Calculations on tetragonal Cd2ZrO4 in P4322 with GGA-PBEsol yield a median energy of the optical transitions of 6.894 eV. Calculations on monoclinic Sc2AgGa2 (010) in C2/m (film thickness 8.5 Å) with HSE yield a density of states within about 0.2 eV of the Fermi level of 0.577 states/eV per atom. Calculations on tetragonal Fe2Rh8Zn2SnPb3 in I4/mmm with GGA-PBEsol yield a net magnetic moment of 0.49 μB/atom. Calculations on tetragonal LaPt2B2C (100) in I4/mmm (film thickness 7.7 Å) with r²SCAN yield a work function of 4.03 eV.